DFT results

We ran optB86b-vdW on r2SCAN geometries on vacancy-mediated osmium diffusion in cubic Al1 Ir1 (space group Pm3̄m) (starting from Os on Al's site and a vacancy of Al, whose lowest pair has Os moved to Ir's site) (remark: not checked against measurements; the host rearranges differently round the pair and the lone vacancy) and found that its solute–vacancy binding enthalpy at 0 K (positive when the pair is bound) is 0.51 eV.

When vacancy-mediated chromium diffusion in tetragonal N1 Ti2 (space group P4₂/mnm) (on Ti's site, paired with a vacancy of Ti) is calculated with PBEsol on r2SCAN geometries (remark: not checked against measurements), the solute–vacancy binding enthalpy at 0 K (positive when the pair is bound) is 0.26 eV.

We ran PBEsol on r2SCAN geometries on vacancy-mediated silicon diffusion in cubic Al1 Sc1 (space group Pm3̄m) (starting from Si on Sc's site and a vacancy of Sc, whose lowest pair has Si moved to Al's site) (remark: not checked against measurements; may not be converged with the cell's size; the host rearranges differently round the pair and the lone vacancy) and found that its solute–vacancy binding enthalpy at 0 K (positive when the pair is bound) is 0.53 eV.

We ran RPBE on r2SCAN geometries on vacancy-mediated yttrium diffusion in cubic Ni1 Si2 (space group Fm3̄m) (on Ni's site, paired with a vacancy of Ni) (remark: not checked against measurements; the host rearranges differently round the pair and the lone vacancy; in the lowest pair an atom of Si has filled the Ni vacancy and left its own site empty) and found that its solute–vacancy binding enthalpy at 0 K (positive when the pair is bound) is 2.51 eV.

When vacancy-mediated tantalum diffusion in cubic C1 Hf1 (space group Fm3̄m) (on Hf's site, paired with a vacancy of Hf) is calculated with optB86b-vdW on r2SCAN geometries (remark: not checked against measurements), the solute–vacancy binding enthalpy at 0 K (positive when the pair is bound) is 0.18 eV.

We ran RPBE on r2SCAN geometries on vacancy-mediated rhenium diffusion in orthorhombic Rh1 Si1 (space group Pnma) (on Rh's site, paired with a vacancy of Rh, axes b < a < c) (remark: not checked against measurements) and found that its solute–vacancy binding enthalpy at 0 K (positive when the pair is bound) is 0.26 eV.

When Mo migration by the vacancy mechanism in Nb4N3 (space group I4/mmm) (on Nb's site, paired with a vacancy of Nb) is calculated with r2SCAN meta-GGA (remark: not checked against measurements), the solute–vacancy binding enthalpy at 0 K (positive when the pair is bound) is 0.02 eV.

We ran PBEsol on r2SCAN geometries on vacancy-mediated zinc diffusion in hexagonal C1 Mo1 (space group P6̄m2) (on C's site, paired with a vacancy of C) (remark: not checked against measurements) and found that its solute–vacancy binding enthalpy at 0 K (positive when the pair is bound) is 0.36 eV.

When vacancy-mediated niobium diffusion in tetragonal Si2 W1 (space group I4/mmm) (on W's site, paired with a vacancy of W) is calculated with r2SCAN meta-GGA (remark: not checked against measurements; may not be converged with the cell's size; a structure wasn't relaxed in its final electronic state), the solute–vacancy binding enthalpy at 0 K (positive when the pair is bound) is 0.02 eV.

We ran optB86b-vdW on r2SCAN geometries on vacancy-mediated zinc diffusion in orthorhombic Ni2 Si1 (space group Pnma) (on Ni's site, paired with a vacancy of Ni, axes b < a < c) (remark: not checked against measurements) and found that its solute–vacancy binding enthalpy at 0 K (positive when the pair is bound) is 0.17 eV.

When vacancy-mediated calcium diffusion in hexagonal Mo1 P1 (space group P6̄m2) (on Mo's site, paired with a vacancy of Mo) is calculated with r2SCAN meta-GGA (remark: not checked against measurements; a structure wasn't relaxed in its final electronic state), the solute–vacancy binding enthalpy at 0 K (positive when the pair is bound) is 0.29 eV.

When vacancy-mediated lithium diffusion in trigonal C1 Ta2 (space group P3̄m1) (on Ta's site, paired with a vacancy of Ta) is calculated with PBEsol on r2SCAN geometries (remark: not checked against measurements), the solute–vacancy binding enthalpy at 0 K (positive when the pair is bound) is 1.07 eV.

When vacancy-mediated vanadium diffusion in trigonal C1 W2 (space group P3̄1m) (on W's site, paired with a vacancy of W) is calculated with PBEsol on r2SCAN geometries (remark: not checked against measurements), the solute–vacancy binding enthalpy at 0 K (positive when the pair is bound) is -0.02 eV.

When vacancy-mediated molybdenum diffusion in tetragonal Al3 Nb1 (space group I4/mmm) (starting from Mo on Al's site and a vacancy of Al, whose lowest pair has Mo moved to Nb's site) is calculated with PBEsol on r2SCAN geometries (remark: not checked against measurements; the host rearranges differently round the pair and the lone vacancy), the solute–vacancy binding enthalpy at 0 K (positive when the pair is bound) is 0.94 eV.

We ran RPBE on r2SCAN geometries on Be migration by the vacancy mechanism in NbN (space group P-6m2) (on N's site, paired with a vacancy of N) (remark: not checked against measurements) and found that its solute–vacancy binding enthalpy at 0 K (positive when the pair is bound) is 0.42 eV.

When vacancy-mediated yttrium diffusion in cubic C1 Ti1 (space group Fm3̄m) (on Ti's site, paired with a vacancy of Ti) is calculated with RPBE on r2SCAN geometries (remark: not checked against measurements), the solute–vacancy binding enthalpy at 0 K (positive when the pair is bound) is 0.95 eV.

We ran optB86b-vdW on r2SCAN geometries on vacancy-mediated platinum diffusion in hexagonal B2 Zr1 (space group P6/mmm) (on Zr's site, paired with a vacancy of Zr) (remark: not checked against measurements; may not be converged with the cell's size) and found that its solute–vacancy binding enthalpy at 0 K (positive when the pair is bound) is 0.50 eV.

When vacancy-mediated iridium diffusion in hexagonal N1 V1 (space group P6̄m2) (on N's site, paired with a vacancy of N) is calculated with r2SCAN meta-GGA (remark: not checked against measurements; may not be converged with the cell's size; the host rearranges differently round the pair and the lone vacancy), the solute–vacancy binding enthalpy at 0 K (positive when the pair is bound) is 1.58 eV.

When Ca migration by the vacancy mechanism in RuTi (space group Pm-3m) (on Ti's site, paired with a vacancy of Ti) is calculated with PBEsol on r2SCAN geometries (remark: not checked against measurements; may not be converged with the cell's size), the solute–vacancy binding enthalpy at 0 K (positive when the pair is bound) is -0.12 eV.

We ran optB86b-vdW on r2SCAN geometries on vacancy-mediated yttrium diffusion in hexagonal Pd2 Si1 (space group P6̄2m) (on Pd's site, paired with a vacancy of Pd) (remark: not checked against measurements) and found that its solute–vacancy binding enthalpy at 0 K (positive when the pair is bound) is 0.21 eV.

When vacancy-mediated palladium diffusion in cubic Al1 Rh1 (space group Pm3̄m) (on Rh's site, paired with a vacancy of Rh) is calculated with optB86b-vdW on r2SCAN geometries (remark: not checked against measurements), the solute–vacancy binding enthalpy at 0 K (positive when the pair is bound) is 0.14 eV.

We ran RPBE on r2SCAN geometries on vacancy-mediated cadmium diffusion in cubic C1 Ta1 (space group Fm3̄m) (on C's site, paired with a vacancy of C) (remark: not checked against measurements) and found that its solute–vacancy binding enthalpy at 0 K (positive when the pair is bound) is 0.11 eV.

When vacancy-mediated molybdenum diffusion in cubic C1 Zr1 (space group Fm3̄m) (on Zr's site, paired with a vacancy of Zr) is calculated with optB86b-vdW on r2SCAN geometries (remark: not checked against measurements), the solute–vacancy binding enthalpy at 0 K (positive when the pair is bound) is 0.79 eV.

We ran optB86b-vdW on r2SCAN geometries on La migration by the vacancy mechanism in TaSi2 (space group P6222) (on Si's site, paired with a vacancy of Si) (remark: not checked against measurements) and found that its solute–vacancy binding enthalpy at 0 K (positive when the pair is bound) is 2.81 eV.

When vacancy-mediated chromium diffusion in tetragonal Al3 Ru2 (space group I4/mmm) (on Ru's site, paired with a vacancy of Ru) is calculated with r2SCAN meta-GGA (remark: not checked against measurements), the solute–vacancy binding enthalpy at 0 K (positive when the pair is bound) is 0.03 eV.

When Pd migration by the vacancy mechanism in IrSi (space group Pnma) (on Si's site, paired with a vacancy of Si, axes b < a < c) is calculated with optB86b-vdW on r2SCAN geometries (remark: not checked against measurements), the solute–vacancy binding enthalpy at 0 K (positive when the pair is bound) is 0.43 eV.

We ran RPBE on r2SCAN geometries on vacancy-mediated iridium diffusion in cubic Ni3 Si1 (space group Pm3̄m) (on Ni's site, paired with a vacancy of Ni) (remark: not checked against measurements) and found that its solute–vacancy binding enthalpy at 0 K (positive when the pair is bound) is 0.17 eV.

We ran RPBE on r2SCAN geometries on vacancy-mediated molybdenum diffusion in trigonal N1 V2 (space group P3̄1m) (on V's site, paired with a vacancy of V) (remark: not checked against measurements) and found that its solute–vacancy binding enthalpy at 0 K (positive when the pair is bound) is 0.21 eV.

When Cr migration by the vacancy mechanism in NiAl (space group Pm-3m) (on Al's site, paired with a vacancy of Al) is calculated with r2SCAN meta-GGA (remark: not checked against measurements; in the lowest pair an atom of Ni has filled the Al vacancy and left its own site empty), the solute–vacancy binding enthalpy at 0 K (positive when the pair is bound) is 0.06 eV.

When Zr migration by the vacancy mechanism in V2AlC (space group P63/mmc) (on Al's site, paired with a vacancy of Al) is calculated with RPBE on r2SCAN geometries (remark: not checked against measurements), the solute–vacancy binding enthalpy at 0 K (positive when the pair is bound) is 0.02 eV.

We ran PBEsol on r2SCAN geometries on vacancy-mediated tungsten diffusion in cubic Al1 Ru1 (space group Pm3̄m) (starting from W on Ru's site and a vacancy of Ru, whose lowest pair has W moved to Al's site) (remark: not checked against measurements; the host rearranges differently round the pair and the lone vacancy) and found that its solute–vacancy binding enthalpy at 0 K (positive when the pair is bound) is 0.76 eV.

We ran optB86b-vdW on r2SCAN geometries on W migration by the vacancy mechanism in AuAl2 (space group Fm-3m) (on Al's site, paired with a vacancy of Al) (remark: not checked against measurements) and found that its solute–vacancy binding enthalpy at 0 K (positive when the pair is bound) is 0.91 eV.